{"formula": "AgInZrTe3", "sg": "P21/m", "xc": "DFT-r2SCAN", "lowest zone-center optical phonon frequency (negative if imaginary) [cm^-1]": 28.22}